CaPbHfTiO₆ [I4̄, tetragonal] / LDA+U (remark: doubtful: it includes the strain energy of another functional's geometry) / E_mix (ref. CaPbTi₂O₆ and CaPbHf₂O₆, both I4̄2m) 1.645 meV atom⁻¹